Simulation summary

r2SCAN+rVV10 predicts that a single Re adatom on monolayer WS₂ has an adatom–S bond length (shortest) at the lowest-barrier diffusion transition state of 2.61 angstrom, an adatom height at the transition state of the easiest hop, relative to the clean surface's outermost atom of 2.06 angstrom, a QTAIM (Bader) charge at the saddle point of the lowest-barrier hop of 0.41 e and an abs(ms) of the adatom from Hirshfeld partitioning, saddle point of the lowest-barrier hop of 4.73 Bohr magnetons.